Task: estimate the HSE06 on r2SCAN geometries result for an O atom (bonded to 2 In and 1 Ga; 2.77 Å from the defect) at an O vacancy (charge +2; the missing O was bonded to 1 In and 2 Ga; nearest metals In at 2.1 Å, Ga at 2.6 Å, Ga at 2.6 Å, In at 3.3 Å and Zn at 3.4 Å) in reduced-density amorphous InGaZnO4 (ρ = 5.53 g cm⁻³) (remark: such values missed their lab check; a learned potential made the glass).
Answer: quadrupole coupling C_Q of ¹⁷O 5.91 MHz